DFT results

T-phase (P42/nmc) Hf0.5Zr0.5O2 (101) film with 5 layers of metal ions and vacuum on both sides, indexed with a = 3.6 Å, b = 3.6 Å, c = 5.2 Å, alternating Hf/Zr planes, -1.5% in-plane biaxial strain, unpassivated by r2SCAN+rVV10 (remark: not checked against measurements) → in-plane stress along the cell's 7.05 Å edge (of the equally strained bulk crystal, positive if tensile) -3.31 GPa, in-plane stress perpendicular to the cell's 7.05 Å edge (of the equally strained bulk crystal, positive if tensile) -1.50 GPa, in-plane shear stress magnitude along the cell's 7.05 Å edge (of the equally strained bulk crystal) 0.00 GPa, surface stress along the cell's 7.05 Å edge (positive if tensile) 4.85 N/m, surface stress perpendicular to the cell's 7.05 Å edge (positive if tensile) 4.14 N/m, magnitude of the shear surface stress along the cell's 7.05 Å edge 0.03 N/m